monoclinic Zn2HfSnO6 (P2_1/c, No. 14) (+3% (010) biaxial strain, out-of-plane dimension fixed) was studied in DFT-PBEsol, where its mean electron mass equals 0.25 m_e.
Within DFT (LDA), monoclinic Ga2PAs (Pm, No. 6) is found to have a mean electron mass of 0.08 m_e.